Computed values

r2SCAN run on a-InGaZnO4 at a low density of 5.24 g/cm³, Ga atom (bonded to 4 O; 3.67 Å from the defect) at an O vacancy (charge +2; the missing O was bonded to 2 In, 1 Ga and 1 Zn; nearest metals Zn at 1.9 Å, Ga at 2.0 Å, In at 2.3 Å, In at 3.1 Å and In at 3.6 Å) (remark: not checked against measurements; a learned potential made the glass; includes a lasting rearrangement of the glass; without the cell's charged background, about 0.2 eV higher per unit of positive charge; with the core hole its sign may differ) finished: initial-state Ga 1s binding-energy shift (relative to its element's mean in the defect-free film) = 0.37 eV, initial-state Ga 1s binding-energy shift (relative to the same atom without the defect) = 0.37 eV